Task: estimate the r2SCAN+rVV10 result for AgAl4K2NaS8 (P21/c, No. 14).
Answer: ρ 2.64 g cm⁻³, energy relative to competing phases 26 meV atom⁻¹ and atomisation energy per atom 4.18 eV/atom